Calculated properties

| compound | symmetry | case | theory | result |
|---|---|---|---|---|
| orthorhombic V5Ga2Sn | Fmmm | - | DFT-PBE | lattice constant a 4.825 Å; cell length b 13.95 Å; c lattice constant 14.16 Å |
| SrCo2Si2O8 | C2 | - | PBE+U | lattice constant a 9.163 Å; cell length b 5.278 Å; c lattice constant 7.921 Å; angle between the a and c axes of the conventional cell 92.10 ° |
| orthorhombic Pb2Zr2N3F3 | Pmmm | at 15 GPa | DFT-PBE | lattice constant a 3.947 Å; cell length b 4.131 Å; c lattice constant 8.519 Å; volumetric mass density 8.318 g/cm³; nearest-neighbor distance averaged over all atoms 2.210 Å; d_min(F–first shell) 2.057 Å |
| tetragonal BaSrHf2O6 | P4/mmm | -0.8% biaxial strain in the (001) plane | DFT-PBE | lattice constant a 4.132 Å; c lattice constant 8.363 Å; volumetric mass density 7.882 g/cm³; nearest-neighbor distance averaged over all atoms 2.240 Å; d_min(Hf–first shell) 2.064 Å; maximum first-shell bond length around hafnium 2.118 Å |